Task: estimate the transition-state theory with Eckart tunneling on r2SCAN-D4//ωB97X-D3(BJ) result for the gas-phase protolysis MoH2(EtCp)2 + HCl → MoH(EtCp)2Cl + H2 (remark: the same calculation in ωB97M-V missed its lab check on rates).
Answer: base-10 logarithm of the limiting high-pressure rate constant k∞ in cm³ molecule⁻¹ s⁻¹ at 100 °C -27.0, base-10 logarithm of the limiting high-pressure rate constant k∞ in cm³ molecule⁻¹ s⁻¹ at 200 °C -24.1, base-10 logarithm of the limiting high-pressure rate constant k∞ in cm³ molecule⁻¹ s⁻¹ at 300 °C -22.2 and base-10 logarithm of the limiting high-pressure rate constant k∞ in cm³ molecule⁻¹ s⁻¹ at 400 °C -20.7

Task: estimate the transition-state theory with Eckart tunneling on r2SCAN-D4//ωB97X-D3(BJ) result for the protolytic elimination of HCl from MoCl4F + HF to form MoCl3F2 in the gas phase (remark: the same calculation in ωB97M-V missed its lab check on rates).
Answer: base-10 logarithm of the limiting high-pressure rate constant k∞ in cm³ molecule⁻¹ s⁻¹ at 100 °C -13.1, base-10 logarithm of the limiting high-pressure rate constant k∞ in cm³ molecule⁻¹ s⁻¹ at 200 °C -13.1, base-10 logarithm of the limiting high-pressure rate constant k∞ in cm³ molecule⁻¹ s⁻¹ at 300 °C -13.0 and base-10 logarithm of the limiting high-pressure rate constant k∞ in cm³ molecule⁻¹ s⁻¹ at 400 °C -13.0

Q: What does transition-state theory with Eckart tunneling on PW6B95-D3(BJ)//ωB97X-D3(BJ) give for the gas-phase abstraction Cu(P(CH3)3)(acac) + NH2 → Cu(P(CH2)(CH3)2)(acac) + NH3 (acac: acetylacetonate) (remark: not checked against measurements; overstated, as the saddle lies below the reactants)?
A: The base-10 logarithm of the limiting high-pressure rate constant k∞ in cm³ molecule⁻¹ s⁻¹ at 100 °C is -11.7, the base-10 logarithm of the limiting high-pressure rate constant k∞ in cm³ molecule⁻¹ s⁻¹ at 200 °C is -12.3, the base-10 logarithm of the limiting high-pressure rate constant k∞ in cm³ molecule⁻¹ s⁻¹ at 300 °C is -12.6 and the base-10 logarithm of the limiting high-pressure rate constant k∞ in cm³ molecule⁻¹ s⁻¹ at 400 °C is -12.9.

Task: estimate the transition-state theory with Eckart tunneling on ωB97M-V//ωB97X-D3(BJ) result for the protolytic elimination of HCl from CrO2Cl2 + H2O2 to form CrO2(OOH)Cl in the gas phase (remark: this method missed its lab check on rates).
Answer: base-10 logarithm of the limiting high-pressure rate constant k∞ in cm³ molecule⁻¹ s⁻¹ at 100 °C -25.4, base-10 logarithm of the limiting high-pressure rate constant k∞ in cm³ molecule⁻¹ s⁻¹ at 200 °C -23.1, base-10 logarithm of the limiting high-pressure rate constant k∞ in cm³ molecule⁻¹ s⁻¹ at 300 °C -21.6 and base-10 logarithm of the limiting high-pressure rate constant k∞ in cm³ molecule⁻¹ s⁻¹ at 400 °C -20.6

Task: estimate the transition-state theory with Eckart tunneling on PW6B95-D3(BJ)//ωB97X-D3(BJ) result for the gas-phase protolysis SiH2I2 + PH3 → PH2SiH2I + HI (remark: the same calculation in ωB97M-V missed its lab check on rates).
Answer: base-10 logarithm of the limiting high-pressure rate constant k∞ in cm³ molecule⁻¹ s⁻¹ at 100 °C -27.4, base-10 logarithm of the limiting high-pressure rate constant k∞ in cm³ molecule⁻¹ s⁻¹ at 200 °C -24.4, base-10 logarithm of the limiting high-pressure rate constant k∞ in cm³ molecule⁻¹ s⁻¹ at 300 °C -22.4 and base-10 logarithm of the limiting high-pressure rate constant k∞ in cm³ molecule⁻¹ s⁻¹ at 400 °C -21.0

Q: What does transition-state theory with Eckart tunneling on r2SCAN-D4//ωB97X-D3(BJ) give for the gas-phase reaction Hf(MeCp)2(CH3)2 + cyclo[NHSiH2NHSiH2] → Hf(NHSiH2NHSiH2(cyclo[C(CH3)CHCHCHCH]))(MeCp)(CH3)2 (second reactant: a molecular model of a silazane ring of two Si; surface modeled: silicon nitride) (remark: not checked against measurements; a structure keeps a stray imaginary mode; a lower saddle may exist)?
A: The base-10 logarithm of the limiting high-pressure rate constant k∞ in cm³ molecule⁻¹ s⁻¹ at 100 °C is -33.5, the base-10 logarithm of the limiting high-pressure rate constant k∞ in cm³ molecule⁻¹ s⁻¹ at 200 °C is -29.9, the base-10 logarithm of the limiting high-pressure rate constant k∞ in cm³ molecule⁻¹ s⁻¹ at 300 °C is -27.5 and the base-10 logarithm of the limiting high-pressure rate constant k∞ in cm³ molecule⁻¹ s⁻¹ at 400 °C is -25.8.

Q: What does transition-state theory with Eckart tunneling on ωB97M-V//ωB97X-D3(BJ) give for the protolytic elimination of HF from RuF5 + HCl to form RuClF4 in the gas phase (remark: this method missed its lab check on rates; in ωB97M-V at 300 °C it's limited by collisions, so only an upper bound; overstated, as the saddle lies below the reactants)?
A: The base-10 logarithm of the limiting high-pressure rate constant k∞ in cm³ molecule⁻¹ s⁻¹ at 100 °C is -9.4, the base-10 logarithm of the limiting high-pressure rate constant k∞ in cm³ molecule⁻¹ s⁻¹ at 200 °C is -9.4, the base-10 logarithm of the limiting high-pressure rate constant k∞ in cm³ molecule⁻¹ s⁻¹ at 300 °C is -9.4 and the base-10 logarithm of the limiting high-pressure rate constant k∞ in cm³ molecule⁻¹ s⁻¹ at 400 °C is -9.7.

Q: What does transition-state theory with Eckart tunneling on PBE0-D3(BJ)//ωB97X-D3(BJ) give for the gas-phase reaction VOCl3 + SiH3N(CH3)2 → VO(N(CH3)2)Cl2 + SiH3Cl (remark: not checked against measurements)?
A: The base-10 logarithm of the limiting high-pressure rate constant k∞ in cm³ molecule⁻¹ s⁻¹ at 100 °C is -19.2, the base-10 logarithm of the limiting high-pressure rate constant k∞ in cm³ molecule⁻¹ s⁻¹ at 200 °C is -18.6, the base-10 logarithm of the limiting high-pressure rate constant k∞ in cm³ molecule⁻¹ s⁻¹ at 300 °C is -18.1 and the base-10 logarithm of the limiting high-pressure rate constant k∞ in cm³ molecule⁻¹ s⁻¹ at 400 °C is -17.8.

Task: estimate the transition-state theory with Eckart tunneling on PW6B95-D3(BJ)//ωB97X-D3(BJ) result for the protolytic elimination of HCl from MoCl3I + HI to form MoCl2I2 in the gas phase (remark: the same calculation in ωB97M-V missed its lab check on rates; part of the path wasn't followed, so the barrier may be higher).
Answer: base-10 logarithm of the limiting high-pressure rate constant k∞ in cm³ molecule⁻¹ s⁻¹ at 100 °C -20.0, base-10 logarithm of the limiting high-pressure rate constant k∞ in cm³ molecule⁻¹ s⁻¹ at 200 °C -18.6, base-10 logarithm of the limiting high-pressure rate constant k∞ in cm³ molecule⁻¹ s⁻¹ at 300 °C -17.7 and base-10 logarithm of the limiting high-pressure rate constant k∞ in cm³ molecule⁻¹ s⁻¹ at 400 °C -17.0

Task: estimate the transition-state theory with Eckart tunneling on PW6B95-D3(BJ)//ωB97X-D3(BJ) result for the gas-phase protolysis Ru(MeCp)2 + N2H4 → Ru(NH2NH)(MeCp) + MeCpH (MeCpH: 1-methylcyclopentadiene) (remark: the same calculation in ωB97M-V missed its lab check on rates; part of the path wasn't followed, so the barrier may be higher).
Answer: base-10 logarithm of the limiting high-pressure rate constant k∞ in cm³ molecule⁻¹ s⁻¹ at 100 °C -43.3, base-10 logarithm of the limiting high-pressure rate constant k∞ in cm³ molecule⁻¹ s⁻¹ at 200 °C -37.3, base-10 logarithm of the limiting high-pressure rate constant k∞ in cm³ molecule⁻¹ s⁻¹ at 300 °C -33.3 and base-10 logarithm of the limiting high-pressure rate constant k∞ in cm³ molecule⁻¹ s⁻¹ at 400 °C -30.4

Q: What does transition-state theory with Eckart tunneling on r2SCAN-D4//ωB97X-D3(BJ) give for the protolysis reaction MoBr4(g) + CH3CH(CH3)OH(g) → Mo(CH3CH(CH3)O)Br3(g) + HBr(g) (remark: the same calculation in ωB97M-V missed its lab check on rates)?
A: The base-10 logarithm of the limiting high-pressure rate constant k∞ in cm³ molecule⁻¹ s⁻¹ at 100 °C is -14.5, the base-10 logarithm of the limiting high-pressure rate constant k∞ in cm³ molecule⁻¹ s⁻¹ at 200 °C is -14.5, the base-10 logarithm of the limiting high-pressure rate constant k∞ in cm³ molecule⁻¹ s⁻¹ at 300 °C is -14.5 and the base-10 logarithm of the limiting high-pressure rate constant k∞ in cm³ molecule⁻¹ s⁻¹ at 400 °C is -14.5.

Task: estimate the transition-state theory with Eckart tunneling on PBE0-D3(BJ)//ωB97X-D3(BJ) result for the protolysis reaction Ti(CH3)Cl3(g) + (CH3)2NNH2(g) → Ti(CH3N(CH3)NH)Cl3(g) + CH4(g) (remark: the same calculation in ωB97M-V missed its lab check on rates).
Answer: base-10 logarithm of the limiting high-pressure rate constant k∞ in cm³ molecule⁻¹ s⁻¹ at 100 °C -19.6, base-10 logarithm of the limiting high-pressure rate constant k∞ in cm³ molecule⁻¹ s⁻¹ at 200 °C -18.9, base-10 logarithm of the limiting high-pressure rate constant k∞ in cm³ molecule⁻¹ s⁻¹ at 300 °C -18.4 and base-10 logarithm of the limiting high-pressure rate constant k∞ in cm³ molecule⁻¹ s⁻¹ at 400 °C -18.0

Task: estimate the transition-state theory with Eckart tunneling on ωB97M-V//ωB97X-D3(BJ) result for the gas-phase protolysis W(NH2)Cl5 + NH3 → W(NH2)2Cl4 + HCl (remark: this method missed its lab check on rates).
Answer: base-10 logarithm of the limiting high-pressure rate constant k∞ in cm³ molecule⁻¹ s⁻¹ at 100 °C -18.9, base-10 logarithm of the limiting high-pressure rate constant k∞ in cm³ molecule⁻¹ s⁻¹ at 200 °C -18.0, base-10 logarithm of the limiting high-pressure rate constant k∞ in cm³ molecule⁻¹ s⁻¹ at 300 °C -17.3 and base-10 logarithm of the limiting high-pressure rate constant k∞ in cm³ molecule⁻¹ s⁻¹ at 400 °C -16.8

Task: estimate the transition-state theory with Eckart tunneling on PBE0-D3(BJ)//ωB97X-D3(BJ) result for the gas-phase abstraction SiH(N(CH3)2)3 + CH3 → SiH(N(CH2)(CH3))(N(CH3)2)2 + CH4.
Answer: base-10 logarithm of the limiting high-pressure rate constant k∞ in cm³ molecule⁻¹ s⁻¹ at 100 °C -15.3, base-10 logarithm of the limiting high-pressure rate constant k∞ in cm³ molecule⁻¹ s⁻¹ at 200 °C -14.9, base-10 logarithm of the limiting high-pressure rate constant k∞ in cm³ molecule⁻¹ s⁻¹ at 300 °C -14.6 and base-10 logarithm of the limiting high-pressure rate constant k∞ in cm³ molecule⁻¹ s⁻¹ at 400 °C -14.3

Task: estimate the transition-state theory with Eckart tunneling on CCSD(T)//ωB97X-D3(BJ) result for the gas-phase ligand exchange PtH2(CH3)Cp + AlH3 → PtH3Cp + AlH2(CH3) (remark: not checked against measurements; one step's saddle wasn't found in DFT; its basis overbinds saddles with such heavy atoms, so the barrier is probably too low).
Answer: base-10 logarithm of the limiting high-pressure rate constant k∞ in cm³ molecule⁻¹ s⁻¹ at 100 °C -19.5, base-10 logarithm of the limiting high-pressure rate constant k∞ in cm³ molecule⁻¹ s⁻¹ at 200 °C -18.2, base-10 logarithm of the limiting high-pressure rate constant k∞ in cm³ molecule⁻¹ s⁻¹ at 300 °C -17.3 and base-10 logarithm of the limiting high-pressure rate constant k∞ in cm³ molecule⁻¹ s⁻¹ at 400 °C -16.7

Task: estimate the transition-state theory with Eckart tunneling on ωB97M-V//ωB97X-D3(BJ) result for vapor-phase GeH2 insertion into a bond of MoO2Cl2 producing MoO2(GeH2Cl)Cl (remark: this method missed its lab check on rates; in ωB97M-V at 300 °C it's limited by collisions, so only an upper bound; overstated, as the saddle lies below the reactants; may be far slower at low pressure).
Answer: base-10 logarithm of the limiting high-pressure rate constant k∞ in cm³ molecule⁻¹ s⁻¹ at 100 °C -9.5, base-10 logarithm of the limiting high-pressure rate constant k∞ in cm³ molecule⁻¹ s⁻¹ at 200 °C -9.5, base-10 logarithm of the limiting high-pressure rate constant k∞ in cm³ molecule⁻¹ s⁻¹ at 300 °C -9.4 and base-10 logarithm of the limiting high-pressure rate constant k∞ in cm³ molecule⁻¹ s⁻¹ at 400 °C -9.4

Task: estimate the transition-state theory with Eckart tunneling on CCSD(T)//ωB97X-D3(BJ) (ωB97X-V for some structures) result for the protolytic elimination of HCl from WHCl4 + H2 to form WH2Cl3 in the gas phase (remark: the same calculation in ωB97M-V missed its lab check on rates; strong spin-orbit coupling is left out; its basis overbinds saddles with such heavy atoms, so the barrier is probably too low).
Answer: base-10 logarithm of the limiting high-pressure rate constant k∞ in cm³ molecule⁻¹ s⁻¹ at 100 °C -24.5, base-10 logarithm of the limiting high-pressure rate constant k∞ in cm³ molecule⁻¹ s⁻¹ at 200 °C -21.9, base-10 logarithm of the limiting high-pressure rate constant k∞ in cm³ molecule⁻¹ s⁻¹ at 300 °C -20.1 and base-10 logarithm of the limiting high-pressure rate constant k∞ in cm³ molecule⁻¹ s⁻¹ at 400 °C -18.9

Q: What does transition-state theory with Eckart tunneling on PBE0-D3(BJ)//ωB97X-D3(BJ) give for the homogeneous gas-phase addition reaction W((CH3)3CN)2(N(CH3)2)2 + CH3OH → W((CH3)3CNH)((CH3)3CN)(N(CH3)2)2(CH3O) (remark: not checked against measurements; may be far slower at low pressure)?
A: The base-10 logarithm of the limiting high-pressure rate constant k∞ in cm³ molecule⁻¹ s⁻¹ at 100 °C is -19.9, the base-10 logarithm of the limiting high-pressure rate constant k∞ in cm³ molecule⁻¹ s⁻¹ at 200 °C is -19.1, the base-10 logarithm of the limiting high-pressure rate constant k∞ in cm³ molecule⁻¹ s⁻¹ at 300 °C is -18.5 and the base-10 logarithm of the limiting high-pressure rate constant k∞ in cm³ molecule⁻¹ s⁻¹ at 400 °C is -18.0.

Q: What does transition-state theory with Eckart tunneling on ωB97M-V//ωB97X-D3(BJ) give for the bimolecular gas-phase exchange RuOF4 + SiCl4 → RuOClF3 + SiCl3F (remark: not checked against measurements)?
A: The base-10 logarithm of the limiting high-pressure rate constant k∞ in cm³ molecule⁻¹ s⁻¹ at 100 °C is -23.2, the base-10 logarithm of the limiting high-pressure rate constant k∞ in cm³ molecule⁻¹ s⁻¹ at 200 °C is -21.4, the base-10 logarithm of the limiting high-pressure rate constant k∞ in cm³ molecule⁻¹ s⁻¹ at 300 °C is -20.2 and the base-10 logarithm of the limiting high-pressure rate constant k∞ in cm³ molecule⁻¹ s⁻¹ at 400 °C is -19.3.